Simulation summary

According to OFR2, a neutral Ta vacancy (14-fold site) in Ta3W4 (I4/mmm) (35-atom cell) has a DOS within ~0.4 eV of EF of 0.660 states/eV per atom. According to optB88-vdW, a neutral V_{Ge} center in rhombohedral Ti2GeN (R-3m, no. 166) (28-atom cell) has a DOS within ~0.4 eV of EF of 0.648 states/eV per atom. According to LDA, rhombohedral Ta5Ti3C8 (R3m, no. 160) has a DOS within ~0.4 eV of EF of 0.294 states/eV per atom. At the PBEsol level, a neutral V_{Rh} center in hexagonal TaIrRh (P6_3/mmc, no. 194) (36-atom cell) shows a DOS within ~0.4 eV of EF of 0.594 states/eV per atom. According to PBEsol, Ta substituting for Al in Pt2CuAl (P4/mmm) (1 in 8) has a DOS within ~0.4 eV of EF of 0.236 states/eV per atom. According to WC, a Ge_{O} center (next to 2 Mg and 2 Mo) in majindeite (Mg2Mo3O8) (1 in 16) (remark: doubtful: the cell's symmetry or starting geometry may have kept it from a lower structure) has a DOS within ~0.4 eV of EF of 0.246 states/eV per atom. At the HSE06 level, orthorhombic Mg4CuSe5 (Immm, no. 71) shows a DOS within ~0.4 eV of EF of 0.183 states/eV per atom. At the HSE06 level, a La_{Sr} center in tetragonal Sr2RhPt3Si4 (P-4m2, no. 115) (1 in 8) shows a DOS within ~0.4 eV of EF of 0.351 states/eV per atom.